Computed values

| crystal | system | method | remark | segregation energy from a substitutional site in bulk NiAl (negative if bound) [eV] |
|---|---|---|---|---|
| substitutional Cu on the Ni site at the Σ3 (112)[1-10] symmetric tilt grain boundary of CsCl-type NiAl | substitutional at the most compressed Ni site, one solute per 0.80 nm² | DFT-r2SCAN | not checked against measurements | 0.08 |